Calculated properties

Formula, Space group, System, Method, Remark, Result, measured
Ta4PBr, "P4mm, No. 99", -, GGA-PBE, doubtful, c 10.60 Å, -
beta-silicon nitride, "P6_3/m, No. 176", -, LDA, -, calculated Eg^dir 4.350 eV, "Si3N4 (γ, spinel, Fd-3m): band gap = 5.05 eV"
Mg5Zn2O7, "C2/m, No. 12", -, PBE+D3(BJ), doubtful: the cell isn't fully relaxed, ΔHf -2.34 eV/atom, -
cesium magnesium iodide, "P6_3/mmc, No. 194", with the lattice vectors of CsMnI3, r²SCAN, -, mean nearest-neighbour (NN) spacing 3.162 Å; mean Mg-site bond distance (CN = 6) 2.917 Å, -
chromium trifluoride, "R-3c, No. 167", spin polarisation off, GGA-PBEsol, -, average volume per atom 11.8 Å³ per atom, -
ordered Cd0.5Zn0.5S, "P3m1, No. 156", -3.6% uniaxial deformation along [1-100], GGA-PBEsol, -, avg. transverse strain εT 1.184 %, -
FeCoB2, "P2_1/m, No. 11", +2% uniaxial deformation along [100], GGA-PBE, -, average volume per atom 7.9 Å³ per atom, -
SnSiGe2O8, "P2/m, No. 10", sheared by +2.25% between the [001] and [010] axes, PET-MAD-S 1.6 (machine-learned potential), -, strain energy 2.233 meV per atom; τ_shear 3.313 GPa, -
CdSnSeTe, P-6m2, -, r²SCAN+rVV10, -, calculated band gap 0.00 eV, -
BaSnO2, -, two-dimensional structure, GGA-PBEsol, doubtful, calculated band gap 1.24 eV, -
Mo3S4Se2, -, "sheet, +0.5% biaxial strain in its plane", Stillinger-Weber (force field), without LO-TO splitting, highest phonon wavenumber at q = 0 (without LO–TO splitting) 496 cm-1, -
YScInN3, "Imm2, No. 44", -, r²SCAN, -, ρ 6.205 g/cm3; mean nearest-neighbour (NN) spacing 2.303 Å, -
CoAg2Al, "P3m1, No. 156", under 15 GPa, GGA-PBEsol, -, magnetization M 0.17 μ_B/atom, -
RbTa2O5, "Cmmm, No. 65", -, SevenNet-0 (machine-learned potential), -, Debye temperature ΘD from the average sound velocity 448.9 K, -
zinc-blende cadmium(II) oxide, -, -, GGA-PBEsol, -, G_Hill 15.79 GPa; polycrystalline Young's modulus (Hill) 45.11 GPa; second-order elastic constant C11 113.3 GPa; second-order elastic constant C12 100.5 GPa; second-order elastic constant C44 28.46 GPa, -
MoWSe4, P-3m1, "+2.4% uniaxial strain along [11-20], other dimensions held", GGA-PBE, doubtful, CBM effective mass 0.59 m₀, -